Computed values

trigonal potassium sodium chloride K$_2$NaCl$_3$ [P-3m1], +1.2% isotropic strain within the (0001) plane
functional: PBE
lattice constant a: 4.381 angstrom
c: 10.59 angstrom
mass density: 1.957 g cm⁻³
average distance from each atom to its closest neighbor: 3.055 angstrom
shortest K nearest-neighbour distance: 3.154 angstrom
longest K bond length in the first coordination shell: 3.155 angstrom

cubic chromium cobalt boride Cr$_4$Co$_2$B [Fd-3m]
functional: PBE
lattice constant a: 10.64 angstrom